aqueous-phase oxidation by peroxyacetic acid of the Si-Si bond in silicon modeled as a Si(OH)$_{3}$-Si(SiH$_{3}$)$_{3}$ cluster, stepwise oxidative pathway, 1 M etchant, 3 added explicit waters
functional: PBE0-D3(BJ)/SMD//B3LYP-D4
remark: this method missed its lab check
overall free-energy barrier ΔG‡ (25 °C, largest climb from the reactants or any earlier minimum): 69.0 kJ mol⁻¹
log10(k$_{Eyring}$/s⁻¹) per bond at 25 °C with 1 mol/L etchant: 0.7

Si–O bond cleavage in SiF$_{3}$-OSi(OH)$_{3}$ (a cluster model of SiO$_{2}$) by H$_{2}$O$_{2}$ in aqueous solution with the reagent's O–O bond left intact, 3 extra explicit H2O, [etchant] = 1 M, associative pathway
functional: r²SCAN-D4/SMD//B3LYP-D4
remark: this method missed its lab check
overall free-energy barrier ΔG‡ (25 °C, largest climb from the reactants or any earlier minimum): 44.9 kJ mol⁻¹
log10(k$_{Eyring}$/s⁻¹) per bond at 25 °C with 1 mol/L etchant: 4.9